Simulation summary

We ran r²SCAN, for the best-conducting or the mean polarisation on ZnAl2Zr7N11 (Cm) (wavelength: 555, thickness: 200) (remark: above a zero of ε1 at 0.42 eV that is too damped to count) and found that its energy ħω_pl of the lowest plasma resonance (highest-conductivity or mean polarisation) is 15.61 eV. We ran r²SCAN, for the best-conducting or the mean polarisation on YGe<sub>4</sub> (Cmmm) and found that its energy ħω_pl of the lowest plasma resonance (highest-conductivity or mean polarisation) is 16.39 eV. We ran r²SCAN, for the best-conducting or the mean polarisation on Sc<sub>4</sub>Mg<sub>3</sub>O<sub>8</sub> (R-3m) (wavelength: 633, thickness: 10) and found that its energy ħω_pl of the lowest plasma resonance (highest-conductivity or mean polarisation) is 2.00 eV. When Ta<sub>3</sub>TiS<sub>8</sub> (P2/m) is calculated with r²SCAN, for the best-conducting or the mean polarisation (remark: above a zero of ε1 at 2.76 eV that is too damped to count), the energy ħω_pl of the lowest plasma resonance (highest-conductivity or mean polarisation) is 21.82 eV. We ran r²SCAN, for the best-conducting or the mean polarisation on Ni2Rh2Ir (C2/m) (wavelength: 633, thickness: 10) and found that its energy ħω_pl of the lowest plasma resonance (highest-conductivity or mean polarisation) is 9.01 eV. We ran r²SCAN, for the best-conducting or the mean polarisation on Al<sub>2</sub>Cu<sub>3</sub> (P-3m1) (remark: above a zero of ε1 at 2.66 eV that is too damped to count) and found that its energy ħω_pl of the lowest plasma resonance (highest-conductivity or mean polarisation) is 15.65 eV. When IrTh<sub>6</sub>S<sub>4</sub> (Cmcm) is calculated with r²SCAN, for the best-conducting or the mean polarisation (remark: above a zero of ε1 at 2.98 eV that is too damped to count), the energy ħω_pl of the lowest plasma resonance (highest-conductivity or mean polarisation) is 13.68 eV. When NbSiSe (P4/nmm) is calculated with r²SCAN, for the best-conducting or the mean polarisation (remark: above a zero of ε1 at 1.12 eV that is too damped to count), the energy ħω_pl of the lowest plasma resonance (highest-conductivity or mean polarisation) is 19.93 eV. When Mg15Ti2O14NF4 (P-3m1) is calculated with r²SCAN, for the best-conducting or the mean polarisation, the energy ħω_pl of the lowest plasma resonance (highest-conductivity or mean polarisation) is 1.27 eV. We ran r²SCAN, for the best-conducting or the mean polarisation on Ba6NiIn2 (P21/c) (wavelength: 633, thickness: 10) (remark: above a zero of ε1 at 0.29 eV that is too damped to count) and found that its energy ħω_pl of the lowest plasma resonance (highest-conductivity or mean polarisation) is 7.93 eV. When Al<sub>4</sub>Cu<sub>2</sub>Li (R-3m) is calculated with r²SCAN, for the best-conducting or the mean polarisation (remark: above a zero of ε1 at 1.47 eV that is too damped to count), the energy ħω_pl of the lowest plasma resonance (highest-conductivity or mean polarisation) is 15.83 eV. We ran PBEsol, for the best-conducting or the mean polarisation on In<sub>3</sub>O<sub>2</sub> (P-3m1) (wavelength: 633, thickness: 10) and found that its energy ħω_pl of the lowest plasma resonance (highest-conductivity or mean polarisation) is 4.71 eV.